Computed values

## the gas-phase reaction Mo(NtBu)2I2 → Mo(NtBu)2I + I
a collision-limit estimate on r²SCAN-D4//PBE0-D3(BJ) results
remark: not checked against measurements
log10 of the upper limit to the high-pressure-limit rate constant (s⁻¹) at 200 °C: -14.7
log10 of the upper limit to the high-pressure-limit rate constant (s⁻¹) at 300 °C: -9.0
log10 of the upper limit to the high-pressure-limit rate constant (s⁻¹) at 400 °C: -5.1

## gas-phase reaction AuMe(PMe3) → AuMe + PMe3
a collision-limit estimate on ωB97M(2)//PBE0-D3(BJ) results
remark: not checked against measurements
log10 of the upper limit to the high-pressure-limit rate constant (s⁻¹) at 200 °C: -4.3
log10 of the upper limit to the high-pressure-limit rate constant (s⁻¹) at 300 °C: -0.5
log10 of the upper limit to the high-pressure-limit rate constant (s⁻¹) at 400 °C: 2.2

## gas-phase reaction MnCp(CO)2(OH2) → MnCp(CO)(OH2) + CO
a collision-limit estimate on ωB97M-V//PBE0-D3(BJ) results
remark: not checked against measurements; unsure, as CCSD(T) disagrees; a ground state's spin is unsure
log10 of the upper limit to the high-pressure-limit rate constant (s⁻¹) at 200 °C: 8.2
log10 of the upper limit to the high-pressure-limit rate constant (s⁻¹) at 300 °C: 10.4
log10 of the upper limit to the high-pressure-limit rate constant (s⁻¹) at 400 °C: 12.0

## gas-phase reaction W(OtBu)5 → W(OtBu)4 + OtBu
a collision-limit estimate on PBE0-D3(BJ) results
remark: not checked against measurements
log10 of the upper limit to the high-pressure-limit rate constant (s⁻¹) at 200 °C: -9.3
log10 of the upper limit to the high-pressure-limit rate constant (s⁻¹) at 300 °C: -3.9
log10 of the upper limit to the high-pressure-limit rate constant (s⁻¹) at 400 °C: -0.2

## gas-phase reaction Ir(hfac)(chd) → Ir(chd) + hfac, chd: 1,3-cyclohexadiene, hfac: hexafluoroacetylacetonato
a collision-limit estimate on ωB97M(2)//PBE0-D3(BJ) results
remark: not checked against measurements
log10 of the upper limit to the high-pressure-limit rate constant (s⁻¹) at 200 °C: -38.9
log10 of the upper limit to the high-pressure-limit rate constant (s⁻¹) at 300 °C: -28.2
log10 of the upper limit to the high-pressure-limit rate constant (s⁻¹) at 400 °C: -20.8

## gas-phase reaction CrI2 → CrI + I
a collision-limit estimate on CCSD(T)//PBE0-D3(BJ) results
remark: not checked against measurements; the program warned about an electronic state
log10 of the upper limit to the high-pressure-limit rate constant (s⁻¹) at 200 °C: -10.1
log10 of the upper limit to the high-pressure-limit rate constant (s⁻¹) at 300 °C: -5.6
log10 of the upper limit to the high-pressure-limit rate constant (s⁻¹) at 400 °C: -2.5

## gas-phase reaction WF4(OH)2 → WF3(OH)2 + F
a collision-limit estimate on CCSD(T)//PBE0-D3(BJ) results
remark: not checked against measurements
log10 of the upper limit to the high-pressure-limit rate constant (s⁻¹) at 200 °C: -32.9
log10 of the upper limit to the high-pressure-limit rate constant (s⁻¹) at 300 °C: -24.2
log10 of the upper limit to the high-pressure-limit rate constant (s⁻¹) at 400 °C: -18.1

## gas-phase reaction LaCl2Br → LaCl2 + Br
a collision-limit estimate on ωB97M(2)//PBE0-D3(BJ) results
remark: not checked against measurements
log10 of the upper limit to the high-pressure-limit rate constant (s⁻¹) at 200 °C: -33.8
log10 of the upper limit to the high-pressure-limit rate constant (s⁻¹) at 300 °C: -25.0
log10 of the upper limit to the high-pressure-limit rate constant (s⁻¹) at 400 °C: -18.9

## the gas-phase reaction V(NtBu)F3 → V(NtBu)F2 + F
a collision-limit estimate on PBE0-D3(BJ) results
remark: not checked against measurements
log10 of the upper limit to the high-pressure-limit rate constant (s⁻¹) at 200 °C: -34.4
log10 of the upper limit to the high-pressure-limit rate constant (s⁻¹) at 300 °C: -25.2
log10 of the upper limit to the high-pressure-limit rate constant (s⁻¹) at 400 °C: -18.8

## gas-phase reaction [ScMe3]2 → 2 ScMe3
a collision-limit estimate on r²SCAN-D4//PBE0-D3(BJ) results
remark: not checked against measurements
log10 of the upper limit to the high-pressure-limit rate constant (s⁻¹) at 200 °C: -3.3
log10 of the upper limit to the high-pressure-limit rate constant (s⁻¹) at 300 °C: 0.8
log10 of the upper limit to the high-pressure-limit rate constant (s⁻¹) at 400 °C: 3.7

## gas-phase reaction AuMe(PF3) → AuMe + PF3
a collision-limit estimate on PBE0-D3(BJ) results
remark: not checked against measurements
log10 of the upper limit to the high-pressure-limit rate constant (s⁻¹) at 200 °C: 1.6
log10 of the upper limit to the high-pressure-limit rate constant (s⁻¹) at 300 °C: 4.4
log10 of the upper limit to the high-pressure-limit rate constant (s⁻¹) at 400 °C: 6.4

## gas-phase reaction SiH3(NEt2) → SiH3 + NEt2
a collision-limit estimate on r²SCAN-D4//PBE0-D3(BJ) results
remark: not checked against measurements
log10 of the upper limit to the high-pressure-limit rate constant (s⁻¹) at 200 °C: -17.9
log10 of the upper limit to the high-pressure-limit rate constant (s⁻¹) at 300 °C: -11.6
log10 of the upper limit to the high-pressure-limit rate constant (s⁻¹) at 400 °C: -7.1

## gas-phase reaction SnCl3(NHMe) → SnCl3 + NHMe
a collision-limit estimate on CCSD(T)//PBE0-D3(BJ) results
remark: not checked against measurements
log10 of the upper limit to the high-pressure-limit rate constant (s⁻¹) at 200 °C: -11.7
log10 of the upper limit to the high-pressure-limit rate constant (s⁻¹) at 300 °C: -6.4
log10 of the upper limit to the high-pressure-limit rate constant (s⁻¹) at 400 °C: -2.7

## the gas-phase reaction ZnH(SiH3) → ZnH + SiH3
a collision-limit estimate on ωB97M(2)//PBE0-D3(BJ) results
remark: not checked against measurements
log10 of the upper limit to the high-pressure-limit rate constant (s⁻¹) at 200 °C: -14.6
log10 of the upper limit to the high-pressure-limit rate constant (s⁻¹) at 300 °C: -9.1
log10 of the upper limit to the high-pressure-limit rate constant (s⁻¹) at 400 °C: -5.2

## gas-phase reaction Mo(O)Me4 → Mo(O)Me3 + Me
a collision-limit estimate on PBE0-D3(BJ) results
remark: not checked against measurements
log10 of the upper limit to the high-pressure-limit rate constant (s⁻¹) at 200 °C: 5.1
log10 of the upper limit to the high-pressure-limit rate constant (s⁻¹) at 300 °C: 7.5
log10 of the upper limit to the high-pressure-limit rate constant (s⁻¹) at 400 °C: 9.3

## gas-phase reaction Rh(allyl)(cod) → Rh(cod) + allyl, cod: 1,5-cyclooctadiene
a collision-limit estimate on r²SCAN-D4//PBE0-D3(BJ) results
remark: not checked against measurements
log10 of the upper limit to the high-pressure-limit rate constant (s⁻¹) at 200 °C: -13.6
log10 of the upper limit to the high-pressure-limit rate constant (s⁻¹) at 300 °C: -7.7
log10 of the upper limit to the high-pressure-limit rate constant (s⁻¹) at 400 °C: -3.6

## gas-phase reaction SeMeCl → SeMe + Cl
a collision-limit estimate on PBE0-D3(BJ) results
remark: not checked against measurements
log10 of the upper limit to the high-pressure-limit rate constant (s⁻¹) at 200 °C: -12.9
log10 of the upper limit to the high-pressure-limit rate constant (s⁻¹) at 300 °C: -7.8
log10 of the upper limit to the high-pressure-limit rate constant (s⁻¹) at 400 °C: -4.3

## the gas-phase reaction ZnCl2 → ZnCl + Cl
a collision-limit estimate on CCSD(T)//PBE0-D3(BJ) results
remark: not checked against measurements
log10 of the upper limit to the high-pressure-limit rate constant (s⁻¹) at 200 °C: -30.6
log10 of the upper limit to the high-pressure-limit rate constant (s⁻¹) at 300 °C: -22.3
log10 of the upper limit to the high-pressure-limit rate constant (s⁻¹) at 400 °C: -16.5

## gas-phase reaction [Al(SiH3)3]2 → 2 Al(SiH3)3
a collision-limit estimate on PBE0-D3(BJ) results
remark: not checked against measurements
log10 of the upper limit to the high-pressure-limit rate constant (s⁻¹) at 200 °C: 6.4
log10 of the upper limit to the high-pressure-limit rate constant (s⁻¹) at 300 °C: 9.0
log10 of the upper limit to the high-pressure-limit rate constant (s⁻¹) at 400 °C: 10.8

## gas-phase reaction RuCp(dmpd) → Ru(dmpd) + Cp, dmpd: 2,4-dimethylpentadienyl
a collision-limit estimate on PBE0-D3(BJ) results
remark: not checked against measurements
log10 of the upper limit to the high-pressure-limit rate constant (s⁻¹) at 200 °C: -35.3
log10 of the upper limit to the high-pressure-limit rate constant (s⁻¹) at 300 °C: -25.4
log10 of the upper limit to the high-pressure-limit rate constant (s⁻¹) at 400 °C: -18.5

## gas-phase reaction [ZnClBr]2 → 2 ZnClBr
a collision-limit estimate on PBE0-D3(BJ) results
remark: not checked against measurements
log10 of the upper limit to the high-pressure-limit rate constant (s⁻¹) at 200 °C: 7.3
log10 of the upper limit to the high-pressure-limit rate constant (s⁻¹) at 300 °C: 9.1
log10 of the upper limit to the high-pressure-limit rate constant (s⁻¹) at 400 °C: 10.3

## gas-phase reaction Si(OMe)3(OPh) → Si(OMe)3 + OPh
a collision-limit estimate on r²SCAN-D4//PBE0-D3(BJ) results
remark: not checked against measurements
log10 of the upper limit to the high-pressure-limit rate constant (s⁻¹) at 200 °C: -26.0
log10 of the upper limit to the high-pressure-limit rate constant (s⁻¹) at 300 °C: -17.9
log10 of the upper limit to the high-pressure-limit rate constant (s⁻¹) at 400 °C: -12.3

## gas-phase reaction [LaI3]2 → 2 LaI3
a collision-limit estimate on ωB97M(2)//PBE0-D3(BJ) results
remark: not checked against measurements
log10 of the upper limit to the high-pressure-limit rate constant (s⁻¹) at 200 °C: -3.7
log10 of the upper limit to the high-pressure-limit rate constant (s⁻¹) at 300 °C: 0.4
log10 of the upper limit to the high-pressure-limit rate constant (s⁻¹) at 400 °C: 3.3

## gas-phase reaction Sc(dmae)3 → Sc(dmae)2 + dmae, dmae: 2-dimethylaminoethoxo
a collision-limit estimate on PBE0-D3(BJ) results
remark: not checked against measurements; the functionals disagree widely
log10 of the upper limit to the high-pressure-limit rate constant (s⁻¹) at 200 °C: -32.6
log10 of the upper limit to the high-pressure-limit rate constant (s⁻¹) at 300 °C: -23.1
log10 of the upper limit to the high-pressure-limit rate constant (s⁻¹) at 400 °C: -16.5